First-principles data

When AuGaSiSe4 (space group I-4) is calculated with DFT-PBEsol (remark: doubtful), the mean electronic relative permittivity is 9.580 and the long-wavelength refractive index (mean over directions) is 3.095. When cubic ordered K0.5Li0.5TaO3 (space group No. 225) is calculated with DFT-PBEsol, the mean electronic relative permittivity is 5.412, the long-wavelength refractive index (mean over directions) is 2.326 and the birefringence (extraordinary less ordinary index) is 0.000. When tetragonal ordered Mg0.5Zn0.5S (space group No. 122) is calculated with r2SCAN+D3(BJ), the mean electronic relative permittivity is 4.512, the long-wavelength refractive index (mean over directions) is 2.124 and the birefringence (extraordinary less ordinary index) is 0.015. When KYS2 (space group P-3m1) is calculated with DFT-r2SCAN, the mean electronic relative permittivity is 4.359, the long-wavelength refractive index (mean over directions) is 2.088 and the birefringence (extraordinary less ordinary index) is -0.230.